{"compound": "MgO", "space_group": "Fm-3m", "system": "N on O's site next to a vacancy of O, charge 0, spin 1/2, about C2v symmetry, nucleus: Mg with 5 O at 2.02 to 2.10 Å, 3.12 Å from the atom with the most spin, mean of 2 alike", "method": "r2SCAN on HSE06 geometries", "remark": "the isotropic part lacks core polarization", "A_iso(²⁵Mg) [MHz]": -11.7, "²⁵Mg axial hyperfine parameter b (A∥ = a + 2b) [MHz]": -1.47}